{"compound": "alpha-Al2O3", "space_group": "R-3c", "system": "La on Al's site next to Zr on Al's site, charge 0, spin 1/2, about C3 symmetry, nucleus: O with 4 Al at 1.85 to 1.99 Å, 3.47 Å from the atom with the most spin, mean of 3 alike", "method": "HSE06", "isotropic ¹⁷O hyperfine coupling a [MHz]": -1.49, "axial ¹⁷O hyperfine coupling b (A∥ = a + 2b) [MHz]": -0.41, "quadrupole coupling eQVzz/h of ¹⁷O [MHz]": 2.24, "field-gradient asymmetry η": 0.47, "net spin on the atom (in its Voronoi cell) [electrons]": 0.006, "net p spin on the atom (in its PAW sphere) [electrons]": 0.001}
{"compound": "beta-gallium(III) oxide", "system": "Ti substitutional on Ga adjacent to a vacancy on the O sublattice (Ti_Ga–V_O), mean bond lengths 2.00 Å to the 6 O neighbours of the Ga site and 2.01 Å to the 4 Ga neighbours of the O site, net magnetization 1 μB at charge +2 and 0 μB at charge +1, metastable configuration of charge +1", "method": "r2SCAN", "remark": "one charge is never the lowest (negative U); it has rearranged away from the named sites; the pair isn't bound at some charges; one vibration describes it poorly; the host also self-traps holes; such barriers missed their lab check, and real ones can be far lower", "classical capture barrier from the configuration-coordinate curves (hole capture at charge +1) [eV]": 0.08}
{"compound": "a-In–Ga–Zn–O with cation ratio In:Ga:Zn = 5:1:6", "system": "In atom (with a share of the trapped electrons; neighbours O at 2.08, 2.17, 2.23 and 2.39 Å; nearest metal In at 2.96 Å; 3.98 Å from the defect) at an O vacancy holding one H (charge -1; as H on metal; the missing O was bonded to 4 Zn; nearest metals Zn at 1.8 Å, Zn at 1.9 Å, Zn at 2.1 Å, Zn at 2.1 Å and Ga at 3.5 Å)", "method": "LAK ΔSCF on r2SCAN geometries", "remark": "not checked against measurements; a learned potential made the glass; it may ionize in a larger cell; metals trap two of the electrons, and in HSE06 such forms are almost never as stable as charge +1; without the cell's charged background, about 0.2 eV higher per unit of positive charge", "core-level In 3d binding-energy shift (relative to its element's mean in the defect-free film) [eV]": -1.02}
{"compound": "single nickel adatom at a close-packed step of Pt(100)", "method": "r2SCAN+rVV10", "remark": "this method missed its lab check on metal adatoms; the program warned about an electronic state", "adsorption energy at the step's foot, from the free atom (negative if bound) [eV]": -4.971}
{"compound": "thermal ALD of Ru on Ru(10-11) with a Ru(PhEt)(1,3-chd) dose, an O3 dose and a H2 dose in sequence", "system": "doses: 10 Pa for 2 s then 100 Pa for 10 s then 100 Pa for 10 s, with 5 s purges, PhEt: ethylbenzene, chd: 1,3-cyclohexadiene", "method": "a mean-field microkinetic model on r2SCAN+rVV10//rev-vdW-DF2 (worse than guessing on published processes)", "remark": "this model missed its lab check; the model has no sink for the precursor's carbon, so any that stays limits growth; saturation is unsure, as dense layers rebuild the surface; no growth of Ru; that may be false, as this functional puts deposition too far uphill", "net Ru growth per cycle (100 °C) [atoms/nm²]": 0.00}
{"compound": "gas-phase reaction NbCp(CO)4 → Nb(CO)4 + Cp", "method": "PBE0-D3(BJ)", "remark": "not checked against measurements", "reaction entropy at 298 K and 1 bar [J/(mol K)]": 212}
{"compound": "diamond cubic Si", "space_group": "Fd-3m", "system": "Zn on Si's site next to interstitial Ni, charge 0, spin 1, about C3v symmetry, nucleus: Si with 4 Si at 2.36 Å, 5.99 Å from the atom with the most spin, mean of 6 alike", "method": "DD-PBE0 on HSE06 geometries", "remark": "the ground state is unsure; the isotropic part lacks core polarization", "isotropic ²⁹Si hyperfine coupling a [MHz]": -6.54, "axial ²⁹Si hyperfine coupling b (A∥ = a + 2b) [MHz]": -1.61}
{"compound": "bond scission of adsorbed CH3C(CH3)NCH that gives CH3C(CH3)N* and CH* on the Al-terminated (100) surface of NiAl", "method": "rev-vdW-DF2", "remark": "a structure isn't fully relaxed", "C-N distance in the transition state (breaking bond) [Å]": 1.85, "magnitude of the transition state's imaginary frequency (rigid slab) [cm-1]": 379, "net Bader charge on the adsorbate in the transition state [e]": -2.29, "zero-point correction to the forward barrier [eV]": -0.13}
{"compound": "bare Cu(111)", "system": "N atom (bonded to 2 C and As, and to Cu of the surface) of intact adsorbed As(NMe2)3, coverage 1.14 per nm²", "method": "r2SCAN ΔSCF on r2SCAN+rVV10 geometries", "remark": "not checked against measurements", "core-level N 1s binding-energy shift (relative to N bonded to 2 C and As in gaseous As(NMe2)3, after adding the adsorbate-free surface's work function) [eV]": 0.21, "initial-state part of the N 1s shift (relative to N bonded to 2 C and As in gaseous As(NMe2)3, after adding the adsorbate-free surface's work function) [eV]": 2.58, "final-state (screening) part of the N 1s shift (relative to N bonded to 2 C and As in gaseous As(NMe2)3, after adding the adsorbate-free surface's work function) [eV]": -2.37}
{"compound": "(111)-oriented polar orthorhombic HfO2 (space group Pca2_1) between short-circuited (0001)-oriented ruthenium electrodes", "system": "6 cation planes thick, hcp Ru strained to fit the film, abrupt single-domain model, polarization counted from cubic fluorite, with 1/2 O added for each outermost cation at its top interface, polarized toward the top interface", "method": "RPBE on r2SCAN+rVV10 geometries", "remark": "not checked against measurements", "out-of-plane electric field in the film (negative if it opposes the polarization) [MV/cm]": 3.6}
{"compound": "GaAl3P4", "space_group": "P-43m, No. 215", "system": "Pd in an interstitial position (Pd_i), ordered phase of the alloy", "method": "DD-RSH-CAM", "remark": "a lower state may be missing; this method missed its lab check on levels", "zero phonon line (electron capture at charge +1) [eV]": 2.20, "relaxation energy (electron capture at charge +1) [eV]": 0.64, "emission peak if radiative (electron capture at charge +1) [eV]": 1.56, "emission width at 300 K (electron capture at charge +1) [eV]": 0.44}
{"compound": "tantalum trialuminide (TaAl3)", "space_group": "I4/mmm, No. 139", "system": "(110) surface, D0₂₂ structure, 16.3 Å slab, stepped surface in a 5.42 × 8.50 Å cell, for the Al atom 1.03 Å below the outermost atom", "method": "r2SCAN", "Bader charge [e]": 0.32, "shortest Al-Ta distance [Å]": 2.728}
{"compound": "transition state of the gas-phase reaction Hf(CH3O)3Cp + Si(OH)3(Si(OH)3) → Hf(Si(OH)3)(CH3O)2Cp + Si(OH)3(OCH3)", "system": "singlet path, step 1 of 2; second reactant: a molecular model of an oxygen vacancy, which is an Si-Si bond; surface modeled: silica", "method": "ωB97X-D3(BJ)", "remark": "another of the model's groups binds in the highest saddle, which may lie too low", "magnitude of the imaginary frequency [cm-1]": 169, "Hf-O distance (shorter additional bond between the two reactants) [Å]": 2.22, "Hf-O Mayer bond order (shorter additional bond between the two reactants)": 0.53, "Hf-O distance (longer additional bond between the two reactants) [Å]": 2.44, "Hf-O Mayer bond order (longer additional bond between the two reactants)": 0.26, "total Hirshfeld charge on the first reactant's atoms [e]": 0.12}
{"compound": "V_O + N near the interface of a-Al2O3 on a-InGaZnO4", "system": "within non-crystalline Al2O3, 2.0 Å from interface no. 1", "method": "HSE06", "remark": "one site in one model; the defect moves or rebonds away from this site; includes a wider rearrangement of the stack; an unsure charge correction; this method missed its lab check", "transition level above valence band of amorphous InGaZnO4 (+5/+4) [eV]": 1.60, "transition level above valence band of amorphous InGaZnO4 (+4/-1) [eV]": 1.92}
{"compound": "an extra Ru atom in amorphous As2Se3", "system": "charge +1, mean over cells' lowest sites", "method": "r2SCAN", "remark": "this method missed its lab check; a learned potential made the glass; the guest binds to a flaw of the glass in some cells", "distance from Ru to its nearest atom [Å]": 2.38}
{"compound": "1st intermediate of Si-N cleavage by aq. OH⁻ (SiF3-N(CH3)SiH3, cluster model for SiCN)", "system": "3 further explicit waters, etchant at 1 mol/L, associative path; at this point: adduct", "method": "ωB97M-V/SMD//B3LYP-D4", "Si-N Wiberg bond order (bond to the leaving group)": 0.74, "intrinsic atomic orbital charge on the central Si [e]": 1.94, "intrinsic atomic orbital charge on the leaving N [e]": -1.03, "Si-O Wiberg bond order (new bond)": 0.67}
{"compound": "hexagonal lanthana", "system": "F substitutional on O adjacent to a vacancy on the O sublattice (F_O–V_O), charge -3, spin 1, on the O site with 6 La at a mean 2.73 Å and the O site with 4 La at a mean 2.39 Å, about C1 symmetry, nucleus: F with 6 La at 2.64 to 2.95 Å and 1 O at 2.98 Å, part of the defect, 2.91 Å from the atom with the most spin", "method": "r2SCAN on HSE06 geometries", "remark": "the ground state is unsure; in a test radical the isotropic part was over 25% off the all-electron value", "isotropic ¹⁹F hyperfine coupling a [MHz]": 36.4, "axial ¹⁹F hyperfine coupling b (A∥ = a + 2b) [MHz]": 5.41}
{"compound": "TS for inward diffusion of N at Sc-terminated ScSi(010)", "system": "axes c < a < b, the most weakly bound atom of an adsorbed layer of 10.3 N atoms/nm² (6 per cell), with the others left on the surface, between its most stable site up to 2.15 Å deep and that 2.15 to 4.3 Å deep", "method": "rev-vdW-DF2", "vibrational frequency of N in the fixed host (lower of two modes across the path) [cm⁻¹]": 442, "vibrational frequency of N in the fixed host (higher of two modes across the path) [cm⁻¹]": 633}
{"compound": "adatom-bearing Fe(110)", "system": "reaction Fe* + Hhfac(g) → Fe(hfac)(g) + 0.5 H2(g) at the added Fe atom (originally bonded to 4 Fe), surface unit cell of 1.44 nm²", "method": "r2SCAN+rVV10", "remark": "not checked against measurements; another spin state is close in energy", "overall reaction energy per atom removed [eV]": 2.15}
{"compound": "β-Ga2O3 (space group C2/m) doped with 3.2×10²¹ cm⁻³ Mn (8.33% substitution on the Ga sublattice)", "system": "periodic supercell, dopant charge state q = 0, site next to 6 O, undoped r2SCAN cell parameters, site point group m, SOC not included", "method": "LAK on r2SCAN geometries", "remark": "not checked against measurements; another form is close in energy, and other methods may prefer it; other states lie between the host-like edges", "calculated change in the band gap on doping (between the host-like band edges) [eV]": 0.200}
{"compound": "HfO2(001) (monoclinic phase, bare surface)", "system": "etch step *HfF2 + HF(g) → *HfF2-F + H (on 1 O), where F is shared with Hf (HF splitting its H-F bond; once the site has reacted with 2 HF), surface unit cell of 1.06 nm²", "method": "r2SCAN+rVV10", "remark": "the saddle covers only a later part of the step; the saddle may be that of another motion; the surface is metastable, as it has a lower form", "Bader charge of the reacting O atom at the transition state [e]": -1.35, "Bader charge of the reacting Hf atom at the transition state [e]": 2.75, "Bader charge of the reacting F atom at the transition state [e]": -0.81, "Bader charge of the reacting H atom at the transition state [e]": 0.63}
{"compound": "H3PO4-facilitated water attack on cluster-modeled SiO2 (Si(OSiH3)2Cl-OSiH3) with Si-O bond rupture in an aqueous medium", "system": "3 additional explicit H₂O, etchant at 1 mol L⁻¹, associative reaction path", "method": "ωB97M-V/C-PCM//B3LYP-D4", "remark": "this method missed its lab check; a structure keeps a stray imaginary mode", "Gibbs energy of the second transition state relative to the separated reactants (2 H transfers, 25 °C) [kJ/mol]": 68.8}
{"compound": "α-cristobalite SiO2(101) surface with 4.9 single silanol groups per nm²", "system": "band of the Hf-O stretch of O bonded to Hf and Zn (mixed with the motion of the slab's own bonds; one mode per cell) at the reacting site after the step Hf-O-H* + ZnEt2 → Hf-O-ZnEt* + C2H6 (earlier: HfCl4 binds at O-H and loses Cl as HCl, then H2O replaces the grafted group's Cl with OH, releasing HCl (three times)), 1.6 nm² supercell", "method": "r2SCAN+rVV10", "remark": "not checked against measurements; the product may have lower forms; less sure, as it couples to atoms that were held", "infrared intensity (per cell, field normal to the surface) [km/mol]": 15}
{"compound": "NO on Cp-precovered Ir(111) (1.9 Cp/nm²)", "system": "1.61 nm² surface supercell", "method": "optB88-vdW//rev-vdW-DF2", "remark": "the same calculation in rev-vdW-DF2 missed its lab check on clean surfaces; the layer has a lower arrangement that the search missed", "adsorption energy (negative if bound) [eV]": -2.22}